Mg2CdWN4 (Pmn2_1) by HSE06 hybrid DFT => calculated band gap 3.57 eV
La4Mg7Ge6 (C2/m) by r2SCAN meta-GGA => ω_p 1.78 eV, v_F,rms 3.13 ×10⁵ m/s, ρλ 52.6 ×10⁻¹⁶ Ω m², lowest free-carrier plasma energy 1.32 eV, largest principal plasma frequency 2.21 eV, product of bulk resistivity and mean free path (ρ_0λ) along the optimal axis 35.7 ×10⁻¹⁶ Ω m²
BaSeO3 (P2_1/c) by r2SCAN meta-GGA => atomic volume 18.3 A^3/atom
Sr3GeSe4 (Pmm2) by r2SCAN+rVV10 => band-gap shift per unit pressure -20.9 meV/GPa, calculated hydrostatic deformation potential of the gap (dE_g/dlnV) 0.95 eV, calculated direct-gap volume deformation potential a_V 1.11 eV, bulk modulus (K) 45.6 GPa
SrLaSn (P6_3/mmc) by r2SCAN meta-GGA => closest La–Sn contact distance 3.29 Å, shortest Sr–Sr bond length 3.60 Å
C8H12S2 (Cmce) by HSE06 hybrid DFT => calculated direct band gap 4.28 eV, calculated E_gap with SO coupling 4.28 eV
CaZrIr2Al (I-4m2) by r2SCAN meta-GGA => N(E_F) with SOC 0.52 per eV per atom, E_coh with spin-orbit coupling 5.60 eV atom⁻¹
Ca3Pd2Sn7 (Cmmm) by r2SCAN meta-GGA => dip position in the reflection spectrum 480 nm, reflectivity at the dip wavelength 52 %